{"compound": "reaction Rh(acac)(CO)2* + O* → Rh(CO)2* + CH3C(O)2CHC(CH3)O* on Rh(111) precovered with 7.6 O per nm²", "system": "1.57 nm² cell, acac: acetylacetonate", "method": "rev-vdW-DF2", "remark": "the layer rearranges into a higher form than its reference, and a lower one may exist; the search may have missed a lower arrangement of the layer; the barrier may be too low, as DFT didn't follow the whole path; DFT didn't follow the whole path", "rhodium-oxygen distance in the activated complex (bond being broken) [Å]": 2.32, "forming C-O bond distance at the TS [Å]": 1.40, "rigid-slab imaginary frequency at the first-order saddle point, given as a positive number [1/cm]": 134, "q_ads(TS), net Bader charge [e]": -0.67, "zero-point vibrational energy correction to the forward reaction barrier [eV]": -0.05}